Task: estimate the HISS result for the (110) surface of SrCaAg [C2/m, No. 12] (thickness t = 8.1 Å) (remark: doubtful: it includes the strain energy of another functional's geometry).
Answer: E_surf 0.56 J/m^2